DFT results

## a free-standing (010) film of 6 cation layers cut from monoclinic (P21/c) ZrO2, with 2 NH3 taken up on each face per 27 Å² cell
r²SCAN+rVV10 results
remark: not checked against measurements
surface stress along the cell's 5.13 Å edge (positive if tensile): -1.01 N/m
surface stress perpendicular to the cell's 5.13 Å edge (positive if tensile): 0.24 N/m
magnitude of the shear surface stress along the cell's 5.13 Å edge: 0.10 N/m